Q: What does r²SCAN+rVV10 give for Na2ZrBr6 [P-31m]?
A: The phonon energy under which nine tenths of the ions' screening lies is 32 meV.

Task: estimate the r²SCAN+rVV10 result for RbNaTiO3 [C2/c].
Answer: phonon energy under which nine tenths of the ions' screening lies 103 meV